* Li2CaCeBr8 (P-1): r2SCAN+rVV10 minimum lithium–bromine bond distance d_min 2.48 angstrom, minimum cerium–bromine bond distance d_min 2.74 angstrom, minimum calcium–bromine bond distance d_min 2.83 angstrom
* Cs₂PuO₂Br₄ (P2₁/c, No. 14): r2SCAN+rVV10 minimum plutonium–oxygen bond distance d_min 1.74 angstrom, minimum plutonium–bromine bond distance d_min 2.81 angstrom, minimum cesium–oxygen bond distance d_min 3.26 angstrom
* Ca6Rh2Pt (Immm): r²SCAN shortest Rh–Rh distance 2.60 angstrom, minimum calcium–rhodium bond distance d_min 2.83 angstrom, minimum rhodium–platinum bond distance d_min 2.95 angstrom, minimum calcium–platinum bond distance d_min 3.11 angstrom
* LaGa₂Al₂ (P4/nmm, No. 129): r²SCAN minimum gallium–aluminum bond distance d_min 2.52 angstrom, minimum lanthanum–aluminum bond distance d_min 3.36 angstrom
* C₉H₁₀ClFO₂S (P-1, No. 2): r2SCAN+rVV10 minimum hydrogen–oxygen bond distance d_min 0.99 angstrom, minimum carbon–hydrogen bond distance d_min 1.08 angstrom, minimum carbon–fluorine bond distance d_min 1.35 angstrom, shortest C–C distance 1.38 angstrom, minimum oxygen–sulfur bond distance d_min 1.51 angstrom, minimum carbon–chlorine bond distance d_min 1.80 angstrom
* FeCo₃ (I4/mmm, No. 139): r²SCAN shortest Co–Co distance 2.49 angstrom, minimum iron–cobalt bond distance d_min 2.49 angstrom
* La₂AgZn₄Ge₃ (P-4m2, No. 115): r²SCAN minimum zinc–germanium bond distance d_min 2.47 angstrom, minimum silver–zinc bond distance d_min 2.57 angstrom, minimum lanthanum–germanium bond distance d_min 3.28 angstrom
* Ba₅GeSb₂ (Pnma, No. 62): r2SCAN+rVV10 minimum barium–germanium bond distance d_min 3.21 angstrom, minimum barium–antimony bond distance d_min 3.56 angstrom
* YCo₄Ge (Cmmm, No. 65): r²SCAN shortest Co–Co distance 2.41 angstrom, minimum cobalt–germanium bond distance d_min 2.54 angstrom, minimum yttrium–cobalt bond distance d_min 2.80 angstrom
* Ba₂Pd₆SnB (R-3m, No. 166): r²SCAN minimum palladium–boron bond distance d_min 2.13 angstrom, minimum palladium–tin bond distance d_min 2.72 angstrom, minimum barium–palladium bond distance d_min 3.21 angstrom
* Ag₃RuO₄ (P-1, No. 2): r²SCAN minimum ruthenium–oxygen bond distance d_min 1.84 angstrom, minimum silver–oxygen bond distance d_min 2.08 angstrom
* Ba₂PdAg₃Sb₄ (P-4m2, No. 115): r2SCAN+rVV10 minimum silver–antimony bond distance d_min 2.73 angstrom, minimum palladium–antimony bond distance d_min 2.77 angstrom, minimum barium–palladium bond distance d_min 3.62 angstrom